| formula | system | theory | remark | length of the shortest aluminum–oxygen bond [Å] | longest Al–O bond [Å] | Al–O bond length to the adsorbate [Å] |
|---|---|---|---|---|---|---|
| amorphous Al2O3 with 7.2 OH per nm² | surface Al atom (bonded to 5 O, and to O of the adsorbate; 1.9 Å below the adsorbate-free surface's top heavy atom) beside intact adsorbed acetic acid, coverage 0.90 per nm² | r2SCAN+rVV10 | one small patch, and a learned potential made the glass; the surface is metastable, as it has a lower form | 1.81 | 2.21 | 1.90 |